PBE run on cubic WO3, neutral V_O, W-rich environment, 32 atoms per supercell (remark: doubtful: it includes the strain energy of another functional's geometry) finished: ΔE_f = 0.53 eV
PBEsol run on Ti8Si7Ge (space group C2/m), neutral H interstitial, 32-atom cell, from the pure elements finished: ΔE_f = 0.50 eV
MACE-MPA-0 (machine-learned potential) run on Al4GaSb5 (space group Cm, no. 8), neutral V_Al (site 1 of 4), 30-atom supercell, referenced to the pure elements finished: ΔE_f = 1.57 eV
RPBE run on Ga4Al2N3P3 (space group P3m1), neutral P vacancy (site 2 of 3), 36-atom cell, from the pure elements (remark: doubtful: it includes the strain energy of another functional's geometry) finished: ΔE_f = 0.69 eV
PET-OMat-S+D3(BJ) (machine-learned potential) run on Sn2Hg2Ca3Sr (space group P-4m2, no. 115), neutral Sr_Ca (site 2 of 3), 32-atom supercell, referenced to the pure elements finished: ΔE_f = 0.02 eV
PET-MAD-S 1.6 (machine-learned potential) run on ZnCdS2 (space group P63mc, no. 186), neutral S_i, 32-atom supercell, referenced to the pure elements finished: ΔE_f = 1.49 eV
r2SCAN run on BaTiSi3O9 (space group P-6c2), neutral Ti interstitial, 28-atom cell, from the pure elements finished: ΔE_f = 3.13 eV
PBE run on SnZr4Hf3 (space group Pmm2, no. 25), neutral Hf_Zr (next to 5 Hf, 1 Sn and 6 Zr), 32-atom supercell, referenced to the pure elements finished: ΔE_f = 0.02 eV
PBE run on Ga3InSb4 (space group P-43m, no. 215), neutral Ga_Sb, 32-atom supercell, referenced to the pure elements (remark: doubtful) finished: ΔE_f = 0.76 eV
SevenNet-0 (machine-learned potential) run on TiN (space group Immm, no. 71), neutral V_N, (110) biaxial strain ε = +1%, 32-atom cell, N-rich limit finished: ΔE_f = 2.69 eV
PET-OMat-S (machine-learned potential) run on Hf2SSe2Te (space group P3m1), neutral Te vacancy, under +1.2% of biaxial strain in the (0001) plane (on the ordered crystal's own axes), 24-atom cell, from the pure elements (remark: doubtful: it includes the strain energy of another functional's geometry) finished: ΔE_f = 2.28 eV
r2SCAN+rVV10 run on rock-salt InP, neutral V_In, In-rich environment, 32 atoms per supercell (remark: doubtful: it includes the strain energy of another functional's geometry) finished: ΔE_f = 2.46 eV
PBE run on Ti2ZrPb3O9 (space group Pmm2, no. 25), neutral V_O (site 2 of 6), 30-atom supercell, referenced to the pure elements finished: ΔE_f = 4.61 eV
PBE run on SiGe (space group P3m1, no. 156), neutral Ge_Si (site 1 of 4), Ge-rich environment, 32 atoms per supercell (remark: doubtful: it includes the strain energy of another functional's geometry) finished: ΔE_f = 0.18 eV
MACE-MPA-0 (machine-learned potential) run on NbCo2Al (space group P4/mmm), neutral Co-on-Nb antisite, 32-atom cell, from the pure elements finished: ΔE_f = 0.61 eV
PET-OMAD-S (machine-learned potential) run on PbSi2Ge3 (space group P3m1, no. 156), neutral Ge_i, 24-atom supercell, referenced to the pure elements finished: ΔE_f = 0.84 eV
LDA run on Ga2SeS, neutral S_Se in a sheet, 36-atom supercell, referenced to the pure elements (remark: doubtful: it includes the strain energy of another functional's geometry) finished: ΔE_f = -0.42 eV
r2SCAN+rVV10 run on WVS2Se2 (space group P3m1), neutral Se-on-W antisite, 24-atom cell, from the pure elements (remark: doubtful: it includes the strain energy of another functional's geometry) finished: ΔE_f = 5.97 eV
SevenNet-l3i5 (machine-learned potential) run on TiSiO4 (space group F-43m, no. 216), neutral V_Ti, 24-atom supercell, referenced to the pure elements finished: ΔE_f = 16.65 eV
r2SCAN run on CdMgSe2 (space group P3m1, no. 156), neutral Se_Mg, 36-atom supercell, referenced to the pure elements finished: ΔE_f = 4.74 eV
PET-OMat-S+D3(BJ) (machine-learned potential) run on Sn3S2Se4 (space group P3m1, no. 156), neutral V_Se (site 4 of 4), 36-atom supercell, referenced to the pure elements finished: ΔE_f = 1.38 eV
LDA run on Al3CoRu2 (space group Cmmm, no. 65), neutral V_Al (14-fold site), 24-atom supercell, referenced to the pure elements (remark: doubtful: it includes the strain energy of another functional's geometry) finished: ΔE_f = 4.68 eV
MACE-MPA-0 (machine-learned potential) run on Ge7Sn (space group Pmn21, no. 31), neutral Ge_Sn, Ge-rich environment, 32 atoms per supercell finished: ΔE_f = 0.01 eV
PBE run on GaAl5As4Sb2 (space group P1), neutral Sb vacancy (next to 3 Al and 1 Ga), 24-atom cell, from the pure elements (remark: doubtful: it includes the strain energy of another functional's geometry) finished: ΔE_f = 2.65 eV
PET-OMat-S (machine-learned potential) run on ZrHf7CN7 (space group P1, no. 1), neutral V_N (site 1 of 7), 32-atom supercell, referenced to the pure elements finished: ΔE_f = 3.30 eV
PBEsol run on Mo3TiCN3 (space group P3m1, no. 156), neutral V_N (site 2 of 3), 32-atom supercell, referenced to the pure elements finished: ΔE_f = 3.23 eV
PBEsol run on In2Sc2YN5 (space group R3m, no. 160), neutral Sc_In (site 1 of 2), 30-atom supercell, referenced to the pure elements finished: ΔE_f = -4.14 eV
PBEsol run on SnGeO4 (space group Cmmm, no. 65), neutral V_Sn, 24-atom supercell, referenced to the pure elements (remark: doubtful) finished: ΔE_f = 11.04 eV
SevenNet-l3i5 (machine-learned potential) run on α-GeTe, neutral V_Ge, Te-rich environment, 32 atoms per supercell finished: ΔE_f = 0.05 eV
AM05 run on SnSi3Ge4 (space group I212121, no. 24), neutral V_Si (site 1 of 3), 32-atom supercell, referenced to the pure elements (remark: doubtful: it includes the strain energy of another functional's geometry) finished: ΔE_f = 2.23 eV
r2SCAN run on Zr2Ti2CN3 (space group R3m), neutral N vacancy (next to 6 Ti), 32-atom cell, from the pure elements finished: ΔE_f = 2.87 eV
PBE run on CdHgBe3Se5 (space group Imm2), neutral Se-on-Hg antisite, 50-atom cell, from the pure elements finished: ΔE_f = 1.28 eV